We ran r²SCAN+rVV10 on a gain peak (mostly the Si-H stretch of SiH2 bonded to C and Si) in the infrared difference spectrum (after less before, reacting groups only, field normal to the surface, 20 cm-1 line width) of the step SiH3CH3(g) → SiH2CH3* + H* (at two bonded surface atoms (bare Si and bare Si)) on otherwise H-covered Si(110) (1.3 nm² cell) (remark: the product may have lower forms) and found that its ω$_{harm}$ is 2188 cm-1.
When the band of the symmetric C-H stretch of CH2 bonded to C and Si (one mode per cell) at the reacting site after the step O-H* + Si(nPr)(OMe)3 → O-Si(nPr)(OMe)2* + MeOH on α-cristobalite SiO2(101) with 4.9 single silanols per nm² (1.6 nm² cell) is calculated with r²SCAN+rVV10 (remark: such values missed their lab check in r2SCAN+rVV10; the product may have lower forms), the ω$_{harm}$ is 2998 cm-1, the ν$_{anh}$ (Morse estimate) is 2868 cm-1 and the harmonic frequency with H replaced by D is 2180 cm-1.